H2O on OH-terminated Si(111), all top-layer Si dangling bonds capped by OH, coverage 0.87 per nm², intact by RPBE-D3//r²SCAN+rVV10 (remark: not checked against measurements; an idealized termination) => E_ads (negative for stable adsorption) -0.69 eV
single nitrogen atom adsorbed on the clean α-Al2O3(0001) surface, coverage 0.73 per nm² by HSE06-D3//r²SCAN+rVV10 (remark: not checked against measurements) => E_ads (negative for stable adsorption) -0.95 eV, E_ads (vs. ½ N2) 3.95 eV
Ru(EtCp)2 adsorbed on chlorinated monoclinic HfO2(-111), with 2.3 terminal Cl and 6.9 bridging Cl per nm², coverage 0.76 per nm², intact by HSE06-D3//r²SCAN+rVV10 (remark: not checked against measurements) => E_ads (negative for stable adsorption) -0.87 eV
PH3(ads) on a-SiO2, OH site density 4.1 /nm², coverage 0.69 per nm², intact by RPA+rSE@PBEsol//r²SCAN+rVV10 (remark: not checked against measurements; one small patch, and a learned potential made the glass; the surface is metastable, as it has a lower form) => E_ads (negative for stable adsorption) -0.45 eV